Simulation summary

DFT (PBEsol) predicts that La3FeO6 (Cmc2_1) has an E_f of -3.0 eV atom⁻¹.

hybrid DFT (HSE06) gives UCo3 (R-3m) ((0001) in-plane biaxial strain of +3%) a computed bandgap of 0.0 eV.

MACE-MPA-0 (machine-learned potential) gives ordered ZnGe0.5Sn0.5As2 (I-42m) a VRH shear modulus G of 25.18 GPa, a Young's modulus E in the Hill approximation of 66.29 GPa, an elastic stiffness coefficient c11 of 79.96 GPa, an elastic stiffness coefficient c12 of 48.63 GPa, an elastic stiffness coefficient c13 of 49.38 GPa and an elastic stiffness coefficient c33 of 86.79 GPa.

hybrid DFT (HSE06) predicts that Co2AgCuAl6 (P3m1) has a mean density of states in a window of roughly ±0.2 eV centred on E_F of 0.252 states/eV per atom.

DFT (PBEsol) predicts that CrRuIr2 (P4/mmm) has a volume per atom of 13 Å³/atom.

HSEsol predicts that L12 NbCo3 (Pm-3m) (+1.6% uniaxial strain along [001]) has a computed bandgap of 0.0 eV.

DFT (PBEsol) predicts that Zr2Ta5 (I4/mmm) has a volume per atom of 19 Å³/atom.

DFT (PBEsol) predicts that Mg5Hg2Se3Te4 (R3m) has an E_f of -0.8 eV atom⁻¹.

DFT (r2SCAN) predicts that Nb4ReMo (Cmmm) (external pressure of 1.5 GPa) has a first-shell Mo bond distance (max.) of 2.764 angstrom and a dilatation ΔV/V of -0.664 %.

hybrid DFT (HSE06) predicts that manganese niobate (P4_2/mnm) (in the CuNb2O6 lattice) has a mean nearest-neighbour (NN) spacing of 1.975 angstrom and an average distance from the Mn site to its 6 nearest neighbors of 2.129 angstrom.

DFT (PBEsol) predicts that Cs2Pb2STe2 (C2/m) has an E_f of -0.7 eV atom⁻¹.

DFT (PBEsol) gives CrGaBr2F (P4/mmm) (FM) an E_f of -1.1 eV atom⁻¹.

DFT (PBEsol) gives Zr3Bi2Sn (Cmcm) a softest optical mode frequency at q = 0 (negative if unstable) of 29.04 cm⁻¹.

WC predicts that strontium hafnium selenide (Amm2) (remark: doubtful: the gap is so narrow that the bands may be inverted) has an electron effective mass of 0.38 m_0.

rVV10 predicts that Sc2MnFeIr2Al2 (P-4m2) has a volume per atom of 15 Å³/atom.

OFR2 predicts that ZrAgSi2 (P4/nmm) has a volume per atom of 17 Å³/atom.